compound  space group  functional  nearest neighbours (Cr–Cr) [Å]  nearest neighbours (Cr–Ir) [Å]
IrCr5  P4/mmm  DFT-r2SCAN  2.53  2.64